{"formula": "baddeleyite-type HfO₂", "case": "complex of Ba replacing Hf and Sr replacing Hf", "xc": "HSE", "remark": "the host may rearrange around Ba_Hf–Sr_Hf(0)", "net spin magnetic moment ms at defect charge 0 [μB]": 0}
{"formula": "α-Al2O3", "sg": "R-3c", "case": "C on Al's site next to Cl on O's site", "xc": "HSE", "remark": "C_Al–Cl_O can rearrange into a lower defect", "net spin magnetic moment ms at defect charge +2 [μB]": 0, "net spin magnetic moment ms at defect charge +1 [μB]": 1, "net spin magnetic moment ms at defect charge 0 [μB]": 0}
{"formula": "α-quartz SiO2", "sg": "P3221", "case": "Mg on Si's site next to interstitial H", "xc": "HSE", "net spin magnetic moment ms at defect charge 0 [μB]": 1, "net spin magnetic moment ms at defect charge -1 [μB]": 0}
{"formula": "4H-SiC", "case": "complex of Al replacing Si and an O interstitial", "xc": "HSE", "net spin magnetic moment ms at defect charge +1 [μB]": 0, "net spin magnetic moment ms at defect charge 0 [μB]": 1, "net spin magnetic moment ms at defect charge -1 [μB]": 0, "net spin magnetic moment ms at defect charge -3 [μB]": 0}
{"formula": "wurtzite GaN", "sg": "P6₃mc", "case": "complex of Fe replacing Ga and a Li interstitial", "xc": "HSE", "net spin magnetic moment ms at defect charge +1 [μB]": 5, "net spin magnetic moment ms at defect charge 0 [μB]": 4}
{"formula": "c-Si", "case": "complex of a substitutional Se impurity and a Ni interstitial", "xc": "HSE", "net spin magnetic moment ms at defect charge +2 [μB]": 0, "net spin magnetic moment ms at defect charge +1 [μB]": 1, "net spin magnetic moment ms at defect charge 0 [μB]": 0}